Calculated properties

compound	space group	system	method	remark	result
AsCu2SSe2(010) surface	Cmc21, no. 36	thickness t = 3.7 Å	DFT-LDA	doubtful: it includes the strain energy of another functional's geometry	surface formation energy 0.37 J/m²
ZrTiPt10	C2/m	-	DFT (r2SCAN)	-	theoretical density 18.50 g cm⁻³; ⟨d_NN⟩ 2.738 Å; unit-cell edge length a 7.858 Å; b lattice parameter 8.020 Å; c 6.266 Å; conventional unit-cell parameter β 108.2 °